Computed values

HISS run on c-Si, interstitial Hf atom, total spin moment of 2 μB in the +2 charge state and 3 μB in the +1 charge state (remark: the spin is unsure; such barriers missed their lab check, and real ones can be far lower) finished: Marcus capture barrier (electron capture at charge +2) = 1.87 eV, Marcus capture barrier (hole capture at charge +1) = 0.60 eV
PBE0-D3(BJ) run on the gas-phase reaction TiBr3 → TiBr2 + Br finished: Ti-Br distance to the leaving ligand in the reactant = 2.337 Å, total Wiberg-Mayer bond order to the leaving ligand = 1.02, relaxed force constant of the bond that breaks = 209 N/m, Bader charge on the leaving ligand in the reactant = -0.57 e, electronic dissociation energy to unrelaxed fragments = 396 kJ/mol
rev-vdW-DF2 run on SiH3 adsorbed on Ir(111), with a quarter layer of O in fcc hollows (2×2), coverage 0.98 per nm², reacted: split into Si (on Ir and O), OH (with O from the surface, unbound) and 2 × H (on Ir), 3 Si-H bonds opened (remark: not checked against measurements; other products may be lower) finished: reactive adsorption energy from the gas (negative if exothermic) = -5.75 eV
ωB97M-V//r²SCAN+rVV10 with a CCSD(T) cluster correction run on amorphous SiO2 with 4.1 OH per nm², reaction O-SiH(NMe2)2* → O-SiH(NMeCH2)* + HNMe2 (hydrogen transfer between ligands; following O-H* + SiH(NMe2)3 → O-SiH(NMe2)2* + HNMe2; the grafted Si is bonded to one O of the surface), 1.45 nm² cell (remark: not checked against measurements; one patch of a glass that a learned potential made; other bonds change too) finished: reverse barrier (from the adsorbed products) = 1.18 eV, overall barrier (largest rise from any state to a later one, desorption included) = 2.97 eV